Simulation summary

HSE06 gives a (0001) slab of CaAu3Zn3 in P63/m (10.5 Å film) (remark: doubtful: it includes the strain energy of another functional's geometry) a surface energy γ of 0.8 J m⁻².

MACE-MPA-0 (machine-learned potential) predicts that Sc2VFeO6 in P21/c has a transverse acoustic velocity vT in polycrystalline form of 3.673 km/s and a Debye temperature from elastic constants of 554.7 K.

SCAN+rVV10 gives a neutral sulfur vacancy (next to 6 Ti) in ZrTi3C2S2 in P3m1 (32-atom cell) an average DOS within approximately ±0.4 eV of the Fermi level of 0.346 states/eV per atom.

HSE06 predicts that manganese-site chromium in LiMnO4 in Cmcm (25% Cr) has a computed width of the largest electronic gap close to EF of 1.870 eV, a computed HOMO-LUMO energy gap ΔEHL of 1.870 eV, a total spin magnetic moment of the cell of 1 μ_B and a maximum spin magnetic moment on a single atom of 0.541 μ_B.